Task: estimate the MACE-MPA-0 (machine-learned potential) result for VZr2CN [#5].
Answer: shear modulus (VRH average) 76.05 GPa, E_Hill 201.0 GPa, Voigt-Reuss-Hill Poisson ratio ν_VRH 0.322, longitudinal acoustic velocity (polycrystalline average) 6.670 km/s, transverse elastic wave velocity in the polycrystal 3.420 km/s and Θ_D (elastic) 481.9 K

Task: estimate the PET-OMat-S (machine-learned potential) result for Pd2NiTi2 [#8].
Answer: shear modulus (VRH average) 39.89 GPa, E_Hill 110.1 GPa, highest phonon frequency at q = 0 for the cell used in the calculation 264.0 cm^-1, formation energy referenced to the C2/m phases of Ti2Ni3 and Ti2Pd3 24.40 meV/atom, Voigt-Reuss-Hill Poisson ratio ν_VRH 0.381 and longitudinal acoustic velocity (polycrystalline average) 4.992 km/s